Calculated properties

compound; case; method; distance from central La to ligand O [Å]; minimum bond angle θ(O–La–O) [degrees]; largest O–La–O bond angle [degrees]
gaseous La(OEt)3⁻; doublet, anion of: triethoxolanthanum; ωB97X-D3(BJ); 2.225; 106; 107